Calculated properties

Calculations on PtNiSbO6 (P42nm, #102) with r²SCAN+U yield a sizes of spin moments (with spin-orbit coupling, Ni) of 1.73 μB, a sizes of spin moments (with spin-orbit coupling, Pt) of 0.25 μB, a sizes of spin moments (with spin-orbit coupling, O) of 0.11 μB and a net spin moment (with spin-orbit coupling) of 2.81 μB per formula unit.